Calculated properties

- RuCuAl2 in Fm-3m: WC atomic volume 13.0 Å^3/atom
- YZrCu2Ga2 in P-6m2: BEEF-vdW theoretical energy band gap 0.00 eV
- cadmium selenide in R3m: optB88-vdW theoretical minimum direct band gap 0.388 eV; vs observed: CdSe (P63mc): band gap = 1.8 eV (295 K)
- nickel metaphosphate in C2/m: vdW-DF total magnetic moment per atom 0.22 μB/atom
- Gd3GaO in Pm-3m: PBEsol (remark: not the ground state) DOS within ~0.2 eV of EF 1.025 states/eV per atom, spin polarisation near the Fermi level -51.34 %, Voigt–Reuss–Hill shear modulus 50.10 GPa, modulus of elasticity (Hill average) 126.0 GPa, elastic constant C11 173.3 GPa, elastic constant C12 43.27 GPa
- Ba2SSe in R-3m: PBEsol incompressibility 43 GPa
- Rb2HgTe in Fm-3m: PET-OMat-S (machine-learned potential) incompressibility 12 GPa
- Pb2Ge3C in Cm, at 4 GPa: r2SCAN atomic volume 22.7 Å^3/atom